rock-salt InP (Fm-3m), uniaxial [111] strain of -1.5% by HSE06 => lowest zone-centre optic mode frequency (negative when imaginary) 153.8 cm^-1
ordered Mg0.25Hg0.375Zn0.375Te (P3m1) by r²SCAN+D3(BJ) (remark: doubtful: it includes the strain energy of another functional's geometry) => formation energy per atom -0.5 eV/atom